Simulation summary

## silver bismuth telluride (space group R-3m, rhombohedral)
r2SCAN+rVV10 results
E_f: -0.18 eV/atom

## DyScSb(001) slab (space group P4/nmm, tetragonal)
r²SCAN results
surface energy: 0.85 J m⁻²

## YThZn₁₇ (space group R3m, rhombohedral)
r²SCAN results
bulk modulus B: 99 GPa

## BaW₂TeO₉ (space group P2₁, monoclinic)
HSE results
calculated E_g: 4.63 eV

## BeSnSb₂ (space group I-42d, tetragonal)
r2SCAN+rVV10 results
theoretical density: 5.54 g cm⁻³
E_hull (compound itself excluded from the hull): -18 meV/atom
energy of cohesion: 3.26 eV/atom

## YAgW₂O₈ (space group C2/m, monoclinic)
a learned potential, on slabs that it relaxed and DFT didn't results
average surface energy of the equilibrium crystal shape from slabs relaxed with a machine-learned potential rather than DFT: 0.76 J m⁻²
fractional contribution of the dominant facet family to the Wulff surface area, using MLFF-relaxed rather than DFT-relaxed slabs: 48 %
flatness of the Wulff construction from slabs optimized with a machine-learned interatomic potential and not with DFT: 1.01
equilibrium crystal shape (ECS) elongation from MLFF-relaxed slabs without DFT relaxation: 1.2
ECS sphericity from MLFF-relaxed slabs without DFT relaxation: 0.876

## Ca₂Pd₃(011) slab (space group Cmce, orthorhombic)
r²SCAN results
surface energy: 1.02 J m⁻²

## TbNi3Cu2 (space group P6/mmm)
r²SCAN results
mean atomic volume: 13.6 Å3/atom

## AgHf₇O₁₆ (space group P1, triclinic)
r²SCAN results
E_f: -3.24 eV/atom

## iron arsenic sulfide (space group P2₁/c, monoclinic)
G0W0@r2SCAN (with r2SCAN's spin-orbit coupling added) results
calculated min. direct gap (G0W0, incl. SOC): 1.01 eV
calculated direct QP gap minus fundamental QP gap (G_0W_0, SOC included): 0.12 eV

## CaCu₂S₂(10-11) slab (space group P-3m1, trigonal)
r²SCAN results
surface energy: 0.37 J m⁻²

## Ca₃Mg₂Fe(CO₃)₆ (space group P-1, triclinic)
r2SCAN+U results
maximum atomic magnetic moment μ_max: 3.48 Bohr magnetons
saturation magnetization: 0.00 T
energy gain of the FM state over the most stable alternative spin configuration: -1 meV per magnetic atom

## Bi₆MoO₁₂(11-20) slab (space group R-3, rhombohedral)
r²SCAN results
energy of adsorption E_ad of H bound to an anion: -0.08 eV

## HoSBr (space group Pmmn, orthorhombic)
optB86b-vdW results
mean atomic volume: 28.5 Å3/atom

## CaNi₄Ga₈(111) slab (space group I4/mmm, tetragonal), no spin
r²SCAN results
surface energy: 1.18 J m⁻²

## SbTe2Se6 (space group P-1)
r2SCAN+rVV10 results
theoretical density: 5.00 g cm⁻³
E_hull (compound itself excluded from the hull): 68 meV/atom
energy of cohesion: 2.69 eV/atom

## pyrochlore yttrium hafnate
r2SCAN+rVV10 results
shear modulus: 104 GPa
elastic modulus: 263 GPa

## Cu₂GeTeS₂(101) slab (space group Imm2, orthorhombic)
r²SCAN results
remark: may be polar
surface energy: 0.37 J m⁻²

## GaAlO₃(01-12) slab (space group R32, rhombohedral)
r2SCAN+rVV10 results
surface energy: 1.95 J m⁻²

## Co₃Ga₂ (space group R-3m, rhombohedral)
r²SCAN results
mean atomic volume: 13.0 Å3/atom

## ZnBe₂Te₃ (space group Cc, monoclinic)
HSE results
calculated E_g: 2.78 eV

## Hf2GaSb3 (space group P-4m2)
derived from r2SCAN+rVV10, and from the RPA on the lowest face (on RPBE's orbitals, with r2SCAN+rVV10's relaxation) results
shear modulus times atomic spacing, normalized by the random-phase approximation (RPA) surface energy: 18.5

## Sc₂Ir₂O₇ (space group Fd-3m, cubic)
r²SCAN results
maximum atomic magnetic moment μ_max: 0.49 Bohr magnetons
saturation magnetization: 0.19 T
magnitude of the spin polarisation of the Fermi-level density of states: 99 %
energy gain of the FM state over the most stable alternative spin configuration: 7 meV per magnetic atom

## Mg₁₆HfSn₇Ge₈P₃₂(102) slab (space group I-4, tetragonal)
r²SCAN results
surface energy: 0.84 J m⁻²

## LaFe3Al2 (space group Cmmm)
r²SCAN results
transport spin polarisation P_t (negative for minority spin): 61 %
smallest principal plasma frequency: 3.89 eV
largest principal plasma frequency: 4.35 eV
ρλ product: 13.9 10⁻¹⁶ Ω m²
resistivity times electron mean free path along the axis where the product is smallest: 13.2 10⁻¹⁶ Ω m²
ρλ along the worst axis: 14.4 10⁻¹⁶ Ω m²

## ZrSeS (space group P2₁/m, monoclinic)
r2SCAN+rVV10 results
mean atomic volume: 24.4 Å3/atom

## titanium monoselenide (space group P6₃/mmc, hexagonal)
GGA-PBEsol results
E_f: -1.20 eV/atom
measured: TiSe (phase not stated): formation enthalpy -222 kJ/mol, or -1.15 eV/atom (298.15 K, provisional value, uncertainty 42 kJ/mol, phase homogeneity range uncertain, calorimetry)

## Gd₂GeO₅ (space group P2₁/c, monoclinic)
r²SCAN results
theoretical density: 7.10 g cm⁻³
E_hull (compound itself excluded from the hull): -5 meV/atom
energy of cohesion: 6.36 eV/atom
measured: density 7.07 g/cm³

## kermesite (antimony oxysulfide)
r2SCAN+D4 results
bulk modulus B: 23 GPa

## Ca₂Mg₂As₃ (space group C2/m, monoclinic)
HSE results
calculated min. direct gap: 1.16 eV
calculated energy gap including spin-orbit interaction: 1.03 eV

## D022 titanium trialuminide(112) slab (space group I4/mmm, tetragonal)
r²SCAN results
remark: on (112), next to Ti
dissociation barrier of adsorbed H₂O (r2SCAN): 0.64 eV
transition-state energy E_TS for dissociative adsorption of H₂O (r²SCAN): -0.077 eV

## BaAu₂SiSe₄ (space group C222₁, orthorhombic)
HSE results
calculated E_g: 1.61 eV